Simulation summary

compound, symmetry, theory, remark, result
Sb₃SBr₇, Cm, r2SCAN+rVV10, -, Bader volume averaged over Sb sites 21.7 Å^3; Bader volume averaged over S sites 30.1 Å^3; Bader volume averaged over Br sites 37.4 Å^3
Mn₂CrNpO₈, Cmm2, r2SCAN+U, -, ΔE to next VB (same spin) 0.29 eV
C₁₀H₂₄Mn₂O₁₄, P-1, r2SCAN with spin–orbit coupling, -, magnetocrystalline anisotropy energy per unit volume 0.028 MJ/m³; magnetic anisotropy energy (MAE) 0.038 meV per magnetic atom
Gd2SiAt2, P-3m1, HSE06, -, calculated band gap E_g 0.39 eV
NbCrAlC, P63mc, r²SCAN, -, 4d-projected local density of states at the Fermi level per eV per niobium atom 0.47; 3d-projected local density of states at the Fermi level per eV per chromium atom 0.61; 3p-projected local density of states at the Fermi level per eV per aluminum atom 0.13; 2p-projected local density of states at the Fermi level per eV per carbon atom 0.078
LaCuF6, R-3, r²SCAN, -, ratio of bulk modulus to shear modulus 1.57; longitudinal acoustic velocity 2.98 km/s; transverse elastic wave velocity v_t 1.75 km/s; average sound velocity 1.94 km/s; Debye temperature θ_D 238 K; lower limit of lattice thermal conductivity 0.61 W/m·K
Sr5Fe4WO15, C2/m, r2SCAN+U, -, formation energy from the elements -2.46 eV atom⁻¹
TiVZn₆, P4/mmm, r²SCAN, "metallic, and in good metals electrons carry most of the heat", ratio of bulk modulus to shear modulus 1.95; longitudinal acoustic velocity 5.02 km/s; transverse elastic wave velocity v_t 2.77 km/s; average sound velocity 3.09 km/s; Debye temperature θ_D 379 K; lower limit of lattice thermal conductivity 1.0 W/m·K
MgAl₂GeN₄, I-42m, r²SCAN, -, effective mass of electrons 0.34 m0
Mg5Zn2Al, P63/mmc, r²SCAN, -, d_NN(Zn–Al) 2.53 Å; d_NN(Mg–Al) 2.69 Å; d_NN(Mg–Zn) 2.73 Å
Na₃LiHf₂O₆, C2/m, r²SCAN, -, energy separation between the two highest valence bands 0.00 eV
BaCu(SeO3)2, Pmn21, r²SCAN, -, local magnetic moment on Cu 0.68 Bohr magnetons